DFT results

crystal  symmetry  theory  remark  energy of mixing from LiZrSe2 and LiHfSe2 in the P-3m1 structure [meV/atom]
Li3HfZr2Se6  P-31m  rSCAN  doubtful: it includes the strain energy of another functional's geometry  -1.911